V_As–O pair near the Al2O3/In0.5Ga0.5As(001) heterointerface, cation-terminated substrate, 2.0 Å into In0.5Ga0.5As from interface 1 (cation-terminated top (001) face of In0.5Ga0.5As, in contact with Al2O3)
functional: TASK
remark: one site in one model; a metastable level in HSE06; includes a wider rearrangement of the stack; the same calculation in HSE06 missed its lab check
transition level above valence band of In0.5Ga0.5As (0/-1): 0.62 eV

V_P near the interface of pseudomorphic In0.5Ga0.5As on InP(001), 5.2 Å into the InP from interface 1, site bonded to 4 In
functional: HISS
remark: one site in one model; a metastable level in HSE06; the same calculation in HSE06 missed its lab check
transition level above valence band of In0.5Ga0.5As (+3/+2): 0.10 eV
transition level above valence band of In0.5Ga0.5As (0/-1): 0.75 eV